- HfSiC2 in P3m1: DFT-PBEsol (remark: doubtful) reciprocal of the direction-averaged inverse hole effective mass 0.970 m_e
- Si2P2O in Cmc2_1: PBE+D3 reciprocal of the direction-averaged inverse hole effective mass 0.732 m_e
- anatase TiO2 in I4_1/amd, (001)-plane biaxial strain: +1%: DFT-PBE reciprocal of the direction-averaged inverse hole effective mass 1.459 m_e, strain-induced change in total energy 1.783 meV atom⁻¹, average in-plane stress (tensile positive) 2.663 GPa [experiment: unstrained TiO2 (anatase, I41/amd): hole mass = 0.8 m_e]
- ordered Mg0.5Zn0.5Se in P3m1: DFT-PBEsol reciprocal of the direction-averaged inverse hole effective mass 0.343 m_e, G_Hill 19.14 GPa, isotropic Young's modulus in the Voigt–Reuss–Hill (VRH) scheme 51.47 GPa, single-crystal elastic constant C11 82.49 GPa, single-crystal elastic constant C12 43.40 GPa
- Mg3HgSe4 in P-43m: mBJ reciprocal of the direction-averaged inverse hole effective mass 0.572 m_e
- Ruddlesden-Popper Ba2SnO4 in I4/mmm, at 4.5 GPa: DFT-PBEsol reciprocal of the direction-averaged inverse hole effective mass 1.505 m_e
- TiSiC2 in R3m: GLLB-SC (remark: doubtful) reciprocal of the direction-averaged inverse hole effective mass 1.401 m_e
- cubic SrF2 in Fm-3m, (110)-plane biaxial strain: -1.5%: WC reciprocal of the direction-averaged inverse hole effective mass 2.062 m_e, strain-induced change in total energy 2.941 meV atom⁻¹, average in-plane stress (tensile positive) -1.961 GPa
- yttrium gallium nitride YGaN2 in P3m1: rSCAN (remark: doubtful) reciprocal of the direction-averaged inverse hole effective mass 8.838 m_e
- HfSiO4 in I4_1/amd, 6 GPa: DFT-PBEsol (remark: doubtful) reciprocal of the direction-averaged inverse hole effective mass 2.240 m_e
- 3C-SiC in F-43m, +1.5% biaxial strain in the (110) plane: RPBE reciprocal of the direction-averaged inverse hole effective mass 0.487 m_e, strain-induced change in total energy 7.631 meV atom⁻¹, average in-plane stress (tensile positive) 7.572 GPa [experiment: unstrained SiC (3C, F-43m): hole mass = 0.45 m_e]
- Zr2N2S in P-3m1: DFT-PBEsol reciprocal of the direction-averaged inverse hole effective mass 0.413 m_e, G_Hill 84.44 GPa, isotropic Young's modulus in the Voigt–Reuss–Hill (VRH) scheme 217.4 GPa, single-crystal elastic constant C11 288.2 GPa, single-crystal elastic constant C12 146.9 GPa